NiO [Fm-3m], temperature: 300, mass of: O, mass: 4.0
functional: Boltzmann equation in r2SCAN+U, with O's mass set to 4
mean fractional linewidth ⟨Γ/ω⟩ at T = 300 K from the phonon BTE (r2SCAN+U, one element assigned a different mass): 1.20 %
coherence fraction κC/κL at 300 K (r2SCAN+U, BTE, one element's mass changed): 0.17 %
proportion of heat-carrying phonon scattering caused by 4-phonon interactions at 300 K (Peierls-Boltzmann equation, r2SCAN with a Hubbard U correction, one element assigned a different mass): 9.0 %
κ-weighted median phonon MFP at 300 K with mass substitution on one element (Boltzmann transport, r2SCAN with Hubbard U): 173.2 nm

Mn2BiO5 [Pbam], temperature: 300, mass of: Bi, mass: 137.3
functional: Boltzmann equation in r2SCAN+U, with Bi's mass set to 137.3
mean fractional linewidth ⟨Γ/ω⟩ at T = 300 K from the phonon BTE (r2SCAN+U, one element assigned a different mass): 1.45 %
coherence fraction κC/κL at 300 K (r2SCAN+U, BTE, one element's mass changed): 8.31 %
proportion of heat-carrying phonon scattering caused by 4-phonon interactions at 300 K (Peierls-Boltzmann equation, r2SCAN with a Hubbard U correction, one element assigned a different mass): 5.3 %
κ-weighted median phonon MFP at 300 K with mass substitution on one element (Boltzmann transport, r2SCAN with Hubbard U): 49.8 nm

Ta3Cu4AgO12 [P-1], temperature: 300, mass of: Ag, mass: 209.0
functional: Boltzmann equation in r2SCAN+U, with Ag's mass set to 209
mean fractional linewidth ⟨Γ/ω⟩ at T = 300 K from the phonon BTE (r2SCAN+U, one element assigned a different mass): 2.26 %
coherence fraction κC/κL at 300 K (r2SCAN+U, BTE, one element's mass changed): 24.66 %
proportion of heat-carrying phonon scattering caused by 4-phonon interactions at 300 K (Peierls-Boltzmann equation, r2SCAN with a Hubbard U correction, one element assigned a different mass): 10.0 %
κ-weighted median phonon MFP at 300 K with mass substitution on one element (Boltzmann transport, r2SCAN with Hubbard U): 8.5 nm

NiZnO2 [P4/mmm], temperature: 300, grain: 20, mass of: Zn, mass: 58.7
functional: Boltzmann equation in r2SCAN+U, with Zn's mass set to 58.7
mean fractional linewidth ⟨Γ/ω⟩ at T = 300 K from the phonon BTE (r2SCAN+U, one element assigned a different mass): 3.04 %
coherence fraction κC/κL at 300 K (r2SCAN+U, BTE, one element's mass changed): 1.86 %
proportion of heat-carrying phonon scattering caused by 4-phonon interactions at 300 K (Peierls-Boltzmann equation, r2SCAN with a Hubbard U correction, one element assigned a different mass): 12.0 %
κ-weighted median phonon MFP at 300 K with mass substitution on one element (Boltzmann transport, r2SCAN with Hubbard U): 186.2 nm

PtFeKO4 [P2_1/m], temperature: 300, mass of: Pt, mass: 55.0
functional: Boltzmann equation in r2SCAN+U, with Pt's mass set to 55
mean fractional linewidth ⟨Γ/ω⟩ at T = 300 K from the phonon BTE (r2SCAN+U, one element assigned a different mass): 1.56 %
coherence fraction κC/κL at 300 K (r2SCAN+U, BTE, one element's mass changed): 4.38 %
proportion of heat-carrying phonon scattering caused by 4-phonon interactions at 300 K (Peierls-Boltzmann equation, r2SCAN with a Hubbard U correction, one element assigned a different mass): 8.4 %
κ-weighted median phonon MFP at 300 K with mass substitution on one element (Boltzmann transport, r2SCAN with Hubbard U): 14.3 nm

Ni2VO4F [P21/c], temperature: 300, mass of: V, mass: 74.9
functional: Boltzmann equation in r2SCAN+U, with V's mass set to 74.9
mean fractional linewidth ⟨Γ/ω⟩ at T = 300 K from the phonon BTE (r2SCAN+U, one element assigned a different mass): 1.62 %
coherence fraction κC/κL at 300 K (r2SCAN+U, BTE, one element's mass changed): 5.97 %
proportion of heat-carrying phonon scattering caused by 4-phonon interactions at 300 K (Peierls-Boltzmann equation, r2SCAN with a Hubbard U correction, one element assigned a different mass): 6.0 %
κ-weighted median phonon MFP at 300 K with mass substitution on one element (Boltzmann transport, r2SCAN with Hubbard U): 50.5 nm

NiHgO2 [R-3m], temperature: 300, mass of: Hg, mass: 23.0
functional: Boltzmann equation in r2SCAN+U, with Hg's mass set to 23
mean fractional linewidth ⟨Γ/ω⟩ at T = 300 K from the phonon BTE (r2SCAN+U, one element assigned a different mass): 1.15 %
coherence fraction κC/κL at 300 K (r2SCAN+U, BTE, one element's mass changed): 0.76 %
proportion of heat-carrying phonon scattering caused by 4-phonon interactions at 300 K (Peierls-Boltzmann equation, r2SCAN with a Hubbard U correction, one element assigned a different mass): 4.9 %
κ-weighted median phonon MFP at 300 K with mass substitution on one element (Boltzmann transport, r2SCAN with Hubbard U): 44.6 nm

Rh3Fe2NaO8 [P4_332], temperature: 300, grain: 50, mass of: Na, mass: 6.9
functional: Boltzmann equation in r2SCAN+U, with Na's mass set to 6.9
mean fractional linewidth ⟨Γ/ω⟩ at T = 300 K from the phonon BTE (r2SCAN+U, one element assigned a different mass): 0.51 %
coherence fraction κC/κL at 300 K (r2SCAN+U, BTE, one element's mass changed): 1.83 %
proportion of heat-carrying phonon scattering caused by 4-phonon interactions at 300 K (Peierls-Boltzmann equation, r2SCAN with a Hubbard U correction, one element assigned a different mass): 2.6 %
κ-weighted median phonon MFP at 300 K with mass substitution on one element (Boltzmann transport, r2SCAN with Hubbard U): 318.9 nm

MoBO3 [R-3c], temperature: 300, mass of: Mo, mass: 45.0
functional: Boltzmann equation in r2SCAN+U, with Mo's mass set to 45
mean fractional linewidth ⟨Γ/ω⟩ at T = 300 K from the phonon BTE (r2SCAN+U, one element assigned a different mass): 0.51 %
coherence fraction κC/κL at 300 K (r2SCAN+U, BTE, one element's mass changed): 0.92 %
proportion of heat-carrying phonon scattering caused by 4-phonon interactions at 300 K (Peierls-Boltzmann equation, r2SCAN with a Hubbard U correction, one element assigned a different mass): 5.1 %
κ-weighted median phonon MFP at 300 K with mass substitution on one element (Boltzmann transport, r2SCAN with Hubbard U): 78.0 nm

CuO [P4_2/mmc], temperature: 300, mass of: O, mass: 63.5
functional: Boltzmann equation in r2SCAN+U, with O's mass set to 63.5
mean fractional linewidth ⟨Γ/ω⟩ at T = 300 K from the phonon BTE (r2SCAN+U, one element assigned a different mass): 0.78 %
coherence fraction κC/κL at 300 K (r2SCAN+U, BTE, one element's mass changed): 0.79 %
proportion of heat-carrying phonon scattering caused by 4-phonon interactions at 300 K (Peierls-Boltzmann equation, r2SCAN with a Hubbard U correction, one element assigned a different mass): 9.0 %
κ-weighted median phonon MFP at 300 K with mass substitution on one element (Boltzmann transport, r2SCAN with Hubbard U): 58.5 nm

TaMoO4 [I41md], temperature: 300, mass of: Ta, mass: 69.7
functional: Boltzmann equation in r2SCAN+U, with Ta's mass set to 69.7
mean fractional linewidth ⟨Γ/ω⟩ at T = 300 K from the phonon BTE (r2SCAN+U, one element assigned a different mass): 1.26 %
coherence fraction κC/κL at 300 K (r2SCAN+U, BTE, one element's mass changed): 2.59 %
proportion of heat-carrying phonon scattering caused by 4-phonon interactions at 300 K (Peierls-Boltzmann equation, r2SCAN with a Hubbard U correction, one element assigned a different mass): 3.9 %
κ-weighted median phonon MFP at 300 K with mass substitution on one element (Boltzmann transport, r2SCAN with Hubbard U): 68.3 nm

GeV2O4 [Fd-3m], temperature: 300, mass of: Ge, mass: 28.1
functional: Boltzmann equation in r2SCAN+U, with Ge's mass set to 28.1
mean fractional linewidth ⟨Γ/ω⟩ at T = 300 K from the phonon BTE (r2SCAN+U, one element assigned a different mass): 0.64 %
coherence fraction κC/κL at 300 K (r2SCAN+U, BTE, one element's mass changed): 1.40 %
proportion of heat-carrying phonon scattering caused by 4-phonon interactions at 300 K (Peierls-Boltzmann equation, r2SCAN with a Hubbard U correction, one element assigned a different mass): 2.7 %
κ-weighted median phonon MFP at 300 K with mass substitution on one element (Boltzmann transport, r2SCAN with Hubbard U): 146.3 nm

MoO2H [Pmn2_1], temperature: 300, mass of: H, mass: 16.0
functional: Boltzmann equation in r2SCAN+U, with H's mass set to 16
mean fractional linewidth ⟨Γ/ω⟩ at T = 300 K from the phonon BTE (r2SCAN+U, one element assigned a different mass): 1.03 %
coherence fraction κC/κL at 300 K (r2SCAN+U, BTE, one element's mass changed): 0.66 %
proportion of heat-carrying phonon scattering caused by 4-phonon interactions at 300 K (Peierls-Boltzmann equation, r2SCAN with a Hubbard U correction, one element assigned a different mass): 5.4 %
κ-weighted median phonon MFP at 300 K with mass substitution on one element (Boltzmann transport, r2SCAN with Hubbard U): 65.9 nm

Ag2BiNi2(AsO4)3 [I41/acd], temperature: 300, mass of: As, mass: 50.9
functional: Boltzmann equation in r2SCAN+U, with As's mass set to 50.9
mean fractional linewidth ⟨Γ/ω⟩ at T = 300 K from the phonon BTE (r2SCAN+U, one element assigned a different mass): 3.27 %
coherence fraction κC/κL at 300 K (r2SCAN+U, BTE, one element's mass changed): 37.36 %
proportion of heat-carrying phonon scattering caused by 4-phonon interactions at 300 K (Peierls-Boltzmann equation, r2SCAN with a Hubbard U correction, one element assigned a different mass): 10.6 %
κ-weighted median phonon MFP at 300 K with mass substitution on one element (Boltzmann transport, r2SCAN with Hubbard U): 22.3 nm